Compound  Symmetry  Theory  Closest Ga–O contact distance [Å]  Closest Sb–O contact distance [Å]  Closest Rb–O contact distance [Å]
Ga2Rb2Sb2O7  P-3m1  r2SCAN meta-GGA  1.78  1.95  3.06